Simulation summary

Formula; Symmetry; Case; Functional; Remark; Surface formation energy [J/m^2]
YbZnPb; P63mc; (10-10) surface, 16.3 Å film; GAM; doubtful: it includes the strain energy of another functional's geometry; 0.63
B4PAs2Sb; Cm; (0 1 0) face, 6.8 Å film; PBEsol; -; 1.56
KMg2Cd2As3; R-3m; (11-20) face, 4.4 Å film; PBEsol; -; 0.49
Pd3CuIn2; P4/mmm; (1 1 0) face, 4.6 Å film; HSE12s; doubtful: it includes the strain energy of another functional's geometry; 0.94